Calculated properties

crystal, symmetry, functional, result
CuMgGe2O6, C2/c, r2SCAN+U, Ge–O nearest-neighbor distance 1.73 angstrom; Cu–O nearest-neighbor distance 1.92 angstrom; Mg–O nearest-neighbor distance 2.04 angstrom
La4SiSeS2, P2/m, r2SCAN+rVV10, incompressibility 75 GPa
La4BBr5, C2/m, r2SCAN+rVV10, average interband dielectric loss factor ε″ over the 800–2500 nm band 4.3
Na2AgIrF8, P2/m, r²SCAN, heat of formation -2.08 eV atom⁻¹